Calculated properties

At the optB88-vdW//rev-vdW-DF2 level, the reaction Mo(PhEt)2* → Mo(cyclo[C(CHCH3)CHCHCHCHCH])(PhEt)* + H* on Mo(321) (PhEt: ethylbenzene) (remark: this method puts whole depositions too far uphill; close to its periodic image, so may depend on the cell's size) shows a reaction energy relative to isolated adsorbed species, without coadsorbate interactions of -0.68 eV.